Simulation summary

1. Si–N bond cleavage in SiH₂(NH₂)–NHSiH₃ (cluster model of H-rich nitride or polysilazane) by HF in aqueous solution, 3 additional explicit waters, etchant concentration 1 mol/L, associative mechanism, alternative to the lowest-energy path located: DLPNO-CCSD(T)/CBS//B3LYP-D4 plus ωB97M-V/SMD solvation (remark: this method missed its lab check; ωB97M-V's Si-N barriers are far below those from measured etch rates) ΔG‡ at 25 °C (maximum rise in G from the reactants or any prior minimum) 82.4 kJ mol⁻¹
2. bare W(110) surface, reaction HfCl4 → HfCl3* + Cl* at a full inhibitor layer of iodoethane (bound by EtI → C2H4* + I* + ½ H2; 2.7 per nm²), cell footprint 1.48 nm²: rev-vdW-DF2//r2SCAN+rVV10 (remark: not checked against measurements; the inhibitors move aside, over an unknown barrier) reaction energy from the separated reactants to the adsorbed products -0.09 eV
3. Ir(331) slab (Fm3̄m), non-reconstructed, misoriented from the (111) plane: PBEsol (remark: not checked against measurements) work function φ 5.2 eV [measured: Ir (phase not stated): work function 5.4 eV (zero-temperature intercept of linear fit in T)]
4. bare, unpassivated amorphous InGaZnO₄, surface Zn atom (bonded to H and 3 O; 1.1 Å below the adsorbate-free surface's top heavy atom) beside intact adsorbed SiH2I2, coverage = 0.86/nm2: PBEsol ΔSCF on r2SCAN+rVV10 geometries (remark: its lab check passed, but had no case like this; one small patch, and a learned potential made the glass; its calibration, in a metal, may not carry over; at best metastable, as a reacted form is lower) Zn 2p3/2 binding energy (referenced to the vacuum level of the adsorbate-free surface, calibrated to one measured line) 1028.25 eV
5. the aqueous cleavage of the Zr-O bond of Zr(OH)3-OZr(OH)3 (a cluster model of ZrO2) by Cl⁻, 3 further explicit waters, etchant at 1 mol/L, a path on which the metal first binds the new group: ωB97M-V/SMD//B3LYP-D4 (remark: this method missed its lab check; includes the metal's uptake of water; the metal may hold too few waters; forms with a further bridge, which can be much lower, were left out) electronic energy of the reactant complex relative to the isolated reactants -138.4 kJ mol⁻¹, electronic energy change from the separated reactants to the first transition state (forming the Zr-Cl bond) -116.1 kJ mol⁻¹, reaction intermediate electronic energy (bond not yet cleaved, incoming non-water group coordinated to the metal, zero at infinitely separated reactants) -145.4 kJ mol⁻¹, electronic energy of TS2 (Zr-O bond cleavage) relative to the separated reactants -97.2 kJ mol⁻¹, relative electronic energy of the product complex (separated reactants set to zero) -98.7 kJ mol⁻¹
6. unpassivated a-Al₂O₃ slab without adsorbates, reaction Ru(EtCp)2 → Ru(EtCp)* + EtCp* (Ru(EtCp)2 = bis(ethylcyclopentadienyl)ruthenium), cell footprint 1.11 nm²: rev-vdW-DF2//r2SCAN+rVV10 (remark: r2SCAN+rVV10 missed its lab check on barriers; includes a rearrangement of the surface; one patch of a glass that a learned potential made; the saddle covers only part of the step) activation barrier from the adsorbed state 2.25 eV
7. aqueous cleavage of the Si-O bond of Si(OH)2(O⁻)-OSiH3 (a cluster model of SiO2 in an alkali) by acid hydrolysis with H3O⁺, extra explicit waters: 3, etchant: 1 M, mechanism: associative: r2SCAN-D4/SMD//B3LYP-D4 (remark: this method missed its lab check; in ωB97M-V/SMD it lies below a neighboring minimum, so is no barrier from that side) Gibbs free energy of TS2 (2 H transfers) relative to the separated reactants at 25 °C -8.4 kJ mol⁻¹, Gibbs free energy change from the isolated reactants to the third transition state (coupled Si-O cleavage and H transfer) at 25 °C -5.3 kJ mol⁻¹
8. aqueous conversion of [Ge(H3SiO4)(OH)3] (tetrahedral, singlet, ligand bound by 1 O, protonated at O ×3) to [Ge(H3SiO4)(OH)3(H2O)] (trigonal bipyramidal, singlet, ligand bound by 1 O, protonated at O ×3), balanced by liquid water; ligand, in any protonation state: silicate: ωB97M-V/SMD//B3LYP-D4 with no outer waters (remark: not checked against measurements) standard Gibbs energy change (ΔG°, 25 °C) 18.5 kJ mol⁻¹
9. ring opening of cyclic C6* to a C6* chain on the Si-terminated NiSi₂(111) surface, chain-C6: a chain of bare carbon atoms, ring-C6: a ring of bare carbon atoms: rev-vdW-DF2 (remark: not checked against measurements; the surface itself rearranges) surface reaction energy ΔE, each adsorbate in its own cell -1.74 eV
10. Si(100)-(2×1):H (one H on each dimer atom) with 1.7 H per nm² replaced by Br, simulation cell with a 1.18 nm² cross-section parallel to the surface: r2SCAN+rVV10 mean atoms-in-molecules (AIM) charge by Bader partitioning for added Br with Si coordination number 1 -0.70 e, r(Br-Si), average bond length for added Br atoms bonded to 1 Si 2.251 Å
11. (101) face of alpha-cristobalite SiO₂ carrying 4.9 hydroxyls per square nanometre as single silanols, C atom (in C4H13MoN2; bonded to 3 H and N; 1.8 Å above the adsorbate-free surface's top heavy atom; one of 2 alike) of the adsorbed product of the step O-Mo(NMe2)3* → O-MoH(NMe2)2* + MeN=CH2 (earlier: Mo(NMe2)4 binds at O-H and loses NMe2 as HNMe2), coverage = 0.61/nm2: r2SCAN+rVV10 (remark: not fully relaxed in its magnetic state; the product may have lower forms) smallest bonded C–H distance 1.09 Å, longest C-H bond distance 1.10 Å, interatomic distance between bonded C and N atoms 1.46 Å
12. δ-ZnCl₂ (100) slab, reaction Zn(PMe3)* + 2 Cl* → Zn vacancy + ZnCl2(PMe3)(g) at a top Zn atom (originally bonded to 4 Cl), simulation cell with a 1.82 nm² cross-section parallel to the surface: r2SCAN+rVV10 (remark: not checked against measurements) E_des of the etch product 2.52 eV